Computed values

Within PBEsol+DMFT, S$_8$Sn$_2$TiV (space group P$\bar{3}$m1) (-3.6% (0001) biaxial strain, out-of-plane dimension fixed) is found to have a calculated E$_{gap}$ of 0.00 eV. C$_8$H$_{10}$P$_2$ (space group P2$_1$/c) (at 4 gigapascals) was studied in M06-SX, where its calculated E$_{gap}$ equals 4.30 eV. Within BEEF-vdW, MgTa3Fe8 (space group R3m) is found to have a calculated E$_{gap}$ of 0.00 eV. Within HSE03+SOC, Al$_3$Ga$_3$Ir$_2$Rh$_4$ (space group Pmmm) is found to have a calculated E$_{gap}$ of 0.00 eV. AgAs$_2$CuGa$_4$Te$_4$ (space group C222) (at 8 gigapascals) was studied in HSEsol, where its calculated E$_{gap}$ equals 1.20 eV. Within HSEsol, Co$_6$RhRu$_3$ (space group P3m1) (uniaxially strained by +4.5% along [1$\bar{1}$00], zero transverse strain) is found to have a calculated E$_{gap}$ of 0.00 eV. Within LAK, CrNi$_2$Rh (space group F222) (-2.4% (001) biaxial strain) is found to have a calculated E$_{gap}$ of 0.00 eV. Ag$_3$CuRu$_2$ (space group Amm2) was studied in r2SCAN, where its calculated E$_{gap}$ equals 0.00 eV. Experimentally, unstrained ZnTiO3 (R-3) has a band gap of 3.06 eV. Within DD-RSH-CAM, ilmenite-type zinc metatitanate (space group R$\bar{3}$) (+0.5% [0001] uniaxial strain) is found to have a calculated E$_{gap}$ of 5.99 eV. Within r2SCAN, O$_5$SW$_2$ (space group P4mm) (+1.2% [001]/[110] shear strain) is found to have a calculated E$_{gap}$ of 0.87 eV. Within HSE06, CdK$_2$SiTe$_4$ (space group Fmm2) (+2.25% (010) biaxial strain) is found to have a calculated E$_{gap}$ of 1.42 eV. SbSi (space group R3m) was studied in LDA (remark: doubtful: the gap is so narrow that the bands may be crossed or inverted), where its calculated E$_{gap}$ equals 0.03 eV. CoNi$_2$Ti (space group P4/mmm) (+1% (001) biaxial strain) was studied in PBEsol+DMFT, where its calculated E$_{gap}$ equals 0.00 eV. LaSSe$_2$Yb (space group Cmc2$_1$) (+1.5% [010] uniaxial strain) was studied in HSE06 (remark: 4f levels left out), where its calculated E$_{gap}$ equals 1.30 eV. Within B3PW91, Hg$_2$MgSTe$_2$ (space group I$\bar{4}$m2) is found to have a calculated E$_{gap}$ of 1.26 eV. As$_3$CsMg$_2$Pb$_2$ (space group Pmmm) (at the lattice parameters of CsMg$_2$Cd$_2$As$_3$) was studied in revTPSS, where its calculated E$_{gap}$ equals 0.00 eV. AuCu$_2$GaTe$_4$ (space group Pmm2) was studied in r2SCAN, where its calculated E$_{gap}$ equals 0.00 eV. cobalt metagermanate (space group R32) was studied in LDA, where its calculated E$_{gap}$ equals 0.00 eV. Ba2SrHf3O9 (space group P4/mmm) was studied in HSE06@PBE, where its calculated E$_{gap}$ equals 5.40 eV. Pt$_2$S$_3$Se$_3$Ti (space group P3m1) (+1.6% (0001) biaxial strain, out-of-plane dimension fixed) was studied in SOGGA, where its calculated E$_{gap}$ equals 0.20 eV. Within vdW-DF-cx, HgNi$_2$Sc$_3$ (space group P4/mmm) is found to have a calculated E$_{gap}$ of 0.00 eV. Cd$_3$Hg$_2$O$_6$Zn (space group C2/c) was studied in r²SCANh, where its calculated E$_{gap}$ equals 1.75 eV. Within HSE06, La2AgAuGa4 (space group Amm2) is found to have a calculated E$_{gap}$ of 0.00 eV. Na$_2$Rb$_2$SeTe (space group Imma) was studied in HSE06, where its calculated E$_{gap}$ equals 2.66 eV.